GaPd6Te (space group P4/mmm, #123) by r2SCAN -> volume per atom 15.7 Å3/atom